DFT results

r2SCAN predicts that NbMo3N4 (No. 10) (ε_[001] = -1%, uniaxial) has a unit-cell edge length a of 4.974 Å, a cell parameter along the b axis of 2.888 Å, a c-axis length of 5.654 Å, a D_calc of 8.929 g/cm³, a mean nearest-neighbour distance of 2.176 Å and a smallest first-neighbour distance of nitrogen of 2.168 Å.
HSE06@PBE predicts that a 2D sheet of AlNbAs2I2 has a calculated smallest direct gap of 1.381 eV.